Calculations on an O atom (bonded to 1 In, 1 Ga and 1 Zn; 2.58 Å from the defect) at interstitial H (charge -1; as a hydroxyl; nearest metals Zn at 2.5 Å, In at 2.6 Å, Zn at 2.6 Å, In at 3.0 Å and Zn at 3.0 Å) in amorphous InGaZnO4 with a low mass density of 4.75 g cm⁻³ with r2SCAN (remark: not checked against measurements; a learned potential made the glass; it may ionize in a larger cell; metals trap two of the electrons, and in HSE06 such forms are almost never as stable as charge +1; without the cell's charged background, about 0.2 eV higher per unit of positive charge; with the core hole its sign may differ) yield a ΔE_B(O 1s, initial state) with respect to the pristine-film O average of 0.03 eV and an initial-state O 1s core-level binding energy shift relative to the same atom in the defect-free structure of -0.08 eV.